Task: estimate the r²SCAN+U result for Cr2V7O10 in P-1.
Answer: ρ_calc 5.29 g/cm³

Q: What does r²SCAN+U give for monoclinic copper zinc titanium fluoride (CuZn₂Ti₂F₁₄) in P2₁, no. 4?
A: The V/N is 12.5 Å^3/atom.

Q: What does HSE06 give for cubic LiBrF₆ in Fm3̄m, no. 225?
A: The calculated direct gap E_g^dir is 5.32 eV.

Task: estimate the r²SCAN+rVV10 result for tetragonal potassium nickel telluride (KNi₂Te₂) in I4/mmm, no. 139.
Answer: bulk modulus 41 GPa

Q: What does r²SCAN+U give for rhombohedral nickel platinum rhodium oxide (NiPtRh₂O₆) in R3, no. 146?
A: The calculated bandgap energy is 1.49 eV.

Q: What does PBE give for orthorhombic intermetallic La₅Sn₄ in Cmce, no. 64?
A: The ρ_calc is 6.39 g/cm³, the energy relative to the most stable decomposition products is -1 meV/atom, the cohesive energy per atom is 4.54 eV atom⁻¹ and the N(E_F) is 0.79 per eV per atom.

Task: estimate the r²SCAN+D4 result for monoclinic SBr₂·H₂O in P2₁, no. 4.
Answer: net spin moment 0.00 Bohr magnetons per atom

Task: estimate the r2SCAN result for monoclinic calcium iron titanium oxide (Ca₄Fe₂Ti₂O₁₁) in Cc, no. 9.
Answer: net spin moment 0.00 Bohr magnetons per atom

Q: What does r2SCAN give for cubic sodium copper iron oxide (NaCu₄FeO₈) in F4̄3m, no. 216?
A: The ρ_calc is 5.23 g/cm³, the energy relative to the most stable decomposition products is 63 meV/atom and the cohesive energy per atom is 4.06 eV atom⁻¹.

Q: What does PBE give for tetragonal chromium selenide bromide in I4₁md, no. 109?
A: The ρ_calc is 4.86 g/cm³ and the cohesive energy per atom is 3.35 eV atom⁻¹.

Task: estimate the PBE result for SrPt2 in P6/mmm.
Answer: ρ_calc 10.94 g/cm³, energy relative to the most stable decomposition products 90 meV/atom, cohesive energy per atom 4.99 eV atom⁻¹ and N(E_F) 0.28 per eV per atom
Experiment gives SrPt2 (Cu2Mg type (C15), Fd-3m) a density of 13.65 g/cm³.

Q: What does r²SCAN+rVV10 give for D03 Mg₃Pr?
A: The ρ_calc is 3.50 g/cm³, the energy relative to the most stable decomposition products is -35 meV/atom and the N(E_F) is 0.48 per eV per atom.
In experiments on it, the density is 3.485 g/cm³ (Fe3Al type, single crystal).